Formula; System; Method; Remark; Bonded Cl–Ta distance [Å]; Vertical position with respect to the top non-H surface atom prior to adsorption [Å]
HfO₂ (amorphous, 6.7 surface F per nm²); "Cl atom (bonded to Ta; one of 3 alike) of intact adsorbed TaCl5, coverage 0.84 per nm²"; r2SCAN+rVV10; "one small patch, and a learned potential made the glass; the surface is metastable, as it has a lower form"; 2.26; 0.4